orthorhombic CdHgTe3Zn (Imm2), (100) facet, film thickness 9.0 Å | GGA-PBEsol | ionization potential: 5.06 eV